According to HSE06@PBE, the (110) double perovskite Cs$_2$NaInCl$_6$ surface (7.4 Å thick film) has an ionization potential of 7.88 eV. At the PBE level, the (100) ordered Ga$_{0.8}$Al$_{0.2}$P surface (Imm2, orthorhombic) (7.8 Å thick film) shows an ionization potential of 5.45 eV.